Calculated properties

With r²SCAN+rVV10, we obtain for Ti3Co (Immm) (shear strain of +3% between the [100] and [001] directions) an electronic density of states near the Fermi level (within about 0.2 eV) of 1.078 states/eV per atom, a mean magnitude of the group velocity on the Fermi surface of 2.573 10⁵ m/s, a ΔE vs. the undeformed cell of 2.831 meV atom⁻¹ and a τ_shear of 2.051 GPa.
With optB86b-vdW, we obtain for V (vanadium) (Pm-3n) an electronic density of states near the Fermi level (within about 0.2 eV) of 1.371 states/eV per atom.